SrBe3O4 (P-62c, no. 190), substitutional Ga impurity at the Be site (Ga(Be)), 4f (1/3, 2/3, z) with z = 0.57
functional: r²SCAN with HSE06 band edges
emission bandwidth at 300 K for hole capture by a center of charge -1: 0.87 eV

HZO (P21, no. 4), Hf vacancy (V(Hf))
functional: r²SCAN with HSE06 band edges
remark: further charges may be stable
free-to-bound emission linewidth at 300 K (electron capture in charge state -3): 0.77 eV

Lu3B5O12 (Pmna, no. 53), B vacancy (V(B)), lattice site 8i, frac. coords [0.2, 0.47, 0.85]
functional: r²SCAN with HSE06 band edges
remark: further charges may be stable
free-to-bound emission linewidth at 300 K (electron capture in charge state -2): 0.68 eV

tetragonal BaTiO3 (P4mm), Ru on Ba's site
functional: DD-RSH-CAM
remark: further charges may be stable; By its imaginary polar vibration the perfect crystal would distort at 0 K, and these numbers are for the undistorted form
emission bandwidth at 300 K for hole capture by a center of charge 0: 0.66 eV

α-SrCN2 (Pnma), Li on Sr's site
functional: r²SCAN with HSE06 band edges
remark: further charges may be stable
free-to-bound emission linewidth at 300 K (electron capture in charge state 0): 0.58 eV

BaBe2Si2O7 (Pmn21), Si on Be's site
functional: r²SCAN with HSE06 band edges
remark: further charges may be stable
emission bandwidth at 300 K for hole capture by a center of charge 0: 1.06 eV

BaTi2O5 (Pnma), O vacancy, site 4c at 0.27 0.25 0.72
functional: r²SCAN with HSE06 band edges
remark: further charges may be stable
emission bandwidth at 300 K for hole capture by a center of charge +1: 0.61 eV

barium yttrium oxide (Pnma, no. 62), antisite Ba on the Y sublattice (Ba(Y)), 4c (0.07, 0.25, 0.39)
functional: HSE06 hybrid DFT
remark: further charges may be stable
free-to-bound emission linewidth at 300 K (electron capture in charge state 0): 0.57 eV

Li5La5Si4N12 (P-4b2, no. 117), substitutional Al impurity at the Si site (Al(Si))
functional: r²SCAN with HSE06 band edges
remark: further charges may be stable
free-to-bound emission linewidth at 300 K (electron capture in charge state 0): 0.48 eV

2H-tungsten diselenide, N in an interstitial position (N(i))
functional: r²SCAN+rVV10 with HSE06 band edges
free-to-bound emission linewidth at 300 K (electron capture in charge state 0): 0.17 eV

barium tungstate-II, substitutional F impurity at the O site (F(O)), Wyckoff position 4e at (0.14, 0.75, 0.71)
functional: r²SCAN with HSE06 band edges
remark: further charges may be stable
emission bandwidth at 300 K for hole capture by a center of charge 0: 0.67 eV

Sr4AlNbO8 (P21/c, no. 14), substitutional N impurity at the O site (N(O)), Wyckoff position 4e at (0.05, 0.71, 0.87)
functional: r²SCAN with HSE06 band edges
remark: further charges may be stable
free-to-bound emission linewidth at 300 K (electron capture in charge state 0): 0.75 eV

barium disilicate (Pnma, no. 62), substitutional C impurity at the O site (C(O)), 4c (0.34, 0.25, 0.04)
functional: r²SCAN with HSE06 band edges
remark: further charges may be stable
emission bandwidth at 300 K for hole capture by a center of charge -1: 0.76 eV

LuNbO4 (P2/c), Mg on Lu's site
functional: r²SCAN with HSE06 band edges
free-to-bound emission linewidth at 300 K (electron capture in charge state 0): 0.71 eV

shcherbinaite (vanadia), substitutional F impurity at the O site (F(O)), Wyckoff position 4e at (0.25, 0.1, 0.49)
functional: HSE06 hybrid DFT
emission bandwidth at 300 K for hole capture by a center of charge 0: 0.70 eV

La2MgGeO6 (R-3, no. 148), substitutional Ca impurity at the La site (Ca(La))
functional: r²SCAN with HSE06 band edges
free-to-bound emission linewidth at 300 K (electron capture in charge state 0): 0.70 eV

2H-silicon carbide, H in an interstitial position (H(i))
functional: r²SCAN with HSE06 band edges
free-to-bound emission linewidth at 300 K (electron capture in charge state 0): 0.59 eV

InGa3N4 (Cm), interstitial N
functional: r²SCAN with HSE06 band edges
emission bandwidth at 300 K for hole capture by a center of charge 0: 0.63 eV

Sr2P2S6 (P21/c, no. 14), S vacancy (V(S)), Wyckoff position 4e at (0.36, 0.5, 0.26)
functional: r²SCAN with HSE06 band edges
remark: further charges may be stable
free-to-bound emission linewidth at 300 K (electron capture in charge state +1): 0.53 eV

Sr2CuO2Br (R-3m, no. 166), substitutional Ce impurity at the Sr site (Ce(Sr))
functional: r²SCAN with HSE06 band edges
free-to-bound emission linewidth at 300 K (electron capture in charge state +2): 0.50 eV

Cu2MgTiS4 (I-42m, no. 121), substitutional F impurity at the S site (F(S))
functional: r²SCAN with HSE06 band edges
remark: further charges may be stable
emission bandwidth at 300 K for hole capture by a center of charge 0: 0.26 eV

strontium hexafluorozirconate (Cmme, no. 67), interstitial Zr (Zr(i))
functional: r²SCAN with HSE06 band edges
remark: further charges may be stable
emission bandwidth at 300 K for hole capture by a center of charge +3: 0.80 eV

RbAgSe4 (P212121, no. 19), Se vacancy (V(Se)), crystallographic site 4a located at 0.13, 0.68, 0.62
functional: r²SCAN+rVV10 with HSE06 band edges
remark: further charges may be stable
emission bandwidth at 300 K for hole capture by a center of charge -1: 0.48 eV

Sc2TeSe2 (Immm, no. 71), interstitial Se (Se(i))
functional: r²SCAN+rVV10 with HSE06 band edges
remark: further charges may be stable
emission bandwidth at 300 K for hole capture by a center of charge -1: 0.41 eV

BaLa2PtO5 (P4/mbm, no. 127), substitutional Y impurity at the Ba site (Y(Ba))
functional: r²SCAN with HSE06 band edges
emission bandwidth at 300 K for hole capture by a center of charge 0: 0.69 eV

BaGa2Si2O8 (C2/c, no. 15), antisite Ga on the Si sublattice (Ga(Si)), 8f (0.14, 0.07, 0.9)
functional: r²SCAN with HSE06 band edges
free-to-bound emission linewidth at 300 K (electron capture in charge state 0): 0.72 eV

calcium metagermanate (P-1, no. 2), antisite Ge on the Ca sublattice (Ge(Ca)), lattice site 2i, frac. coords [0.07, 0.43, 0.17]
functional: r²SCAN with HSE06 band edges
remark: further charges may be stable
emission bandwidth at 300 K for hole capture by a center of charge 0: 0.71 eV

LiSi2N3 (Cmc21), interstitial N
functional: r²SCAN with HSE06 band edges
free-to-bound emission linewidth at 300 K (electron capture in charge state 0): 0.78 eV

HgCd7Te8 (F-43m, no. 216), antisite Te on the Hg sublattice (Te(Hg))
functional: DD-RSH-CAM
remark: further charges may be stable
free-to-bound emission linewidth at 300 K (electron capture in charge state +1): 0.34 eV

wurtzite gallium(III) nitride (P63mc, no. 186), substitutional Fe impurity at the Ga site (Fe(Ga))
functional: DD-RSH-CAM
emission bandwidth at 300 K for hole capture by a center of charge -1: 0.55 eV

lithium metagermanate (Cmc21, no. 36), substitutional Al impurity at the Ge site (Al(Ge))
functional: r²SCAN with HSE06 band edges
free-to-bound emission linewidth at 300 K (electron capture in charge state 0): 0.66 eV

MgCdSe2 (R3m, no. 160), interstitial Se (Se(i))
functional: r²SCAN+rVV10 with HSE06 band edges
free-to-bound emission linewidth at 300 K (electron capture in charge state +1): 0.29 eV